First-principles data

DFT (r2SCAN) predicts that H bound to a monovacancy in tungsten (W) (space group Im-3m, #229) (nearest neighbors of H: 5 W) (remark: it has a very soft mode at the vacancy, so its vibrations are rough) has a vacancy trapping energy of interstitial hydrogen with zero-point correction (positive when trapping is favorable) of 1.42 eV.
DFT (r2SCAN) gives H trapped at a vacancy in Au (space group Fm-3m) (H next to 3 Au) a binding energy of interstitial hydrogen to the vacancy excluding ZPE (positive for attraction) of 0.34 eV and a vacancy trapping energy of interstitial hydrogen with zero-point correction (positive when trapping is favorable) of 0.32 eV.
r2SCAN+rVV10 on rescaled r2SCAN geometries predicts that H trapped at a vacancy of Ti in TiAlN2 (space group I41/amd) (H next to 1 N, one Al atom moved from its own site to a site of Ti) (remark: not checked against measurements; the lone vacancy reconstructs, with one Al atom moved from its own site to a site of Ti) has a binding energy of interstitial hydrogen to the vacancy excluding ZPE (positive for attraction) of 2.12 eV and a zero-point-corrected vacancy binding energy E_bind of interstitial H (ZPE from r2SCAN, positive when binding is favorable) of 2.10 eV.
PBEsol on rescaled r2SCAN geometries predicts that H bound to the Al vacancy in copper dialuminide (CuAl2) (space group I4/mcm, #140) (nearest neighbors of H: 2 Al) (remark: not checked against measurements) has a binding energy of interstitial hydrogen to the vacancy excluding ZPE (positive for attraction) of 0.23 eV and a zero-point-corrected vacancy binding energy E_bind of interstitial H (ZPE from r2SCAN, positive when binding is favorable) of 0.23 eV.